Calculated properties

O vacancy complexed with NH near the a-SiO2/β-Ga2O3(-201) heterointerface, 1.0 Å into β-Ga2O3 from interface 1 by TASK (remark: one site in one model; a metastable level in HSE06; the passivant doesn't stay bonded at the defect; includes a wider rearrangement of the stack; an unsure charge correction; the same calculation in HSE06 missed its lab check) -> transition level above valence band of β-Ga2O3 (+6/+5) 1.23 eV, transition level above valence band of β-Ga2O3 (+5/+4) 2.34 eV
W on Ga's site with added H near the interface of amorphous Al2O3 on β-Ga2O3(-201), 0.3 Å into β-Ga2O3 from interface 1 by HISS (remark: one site in one model; one charge is only metastable; includes a wider rearrangement of the stack; its depth differs with its charge; not checked against measurements) -> transition level above valence band of β-Ga2O3 (0/-2) 5.50 eV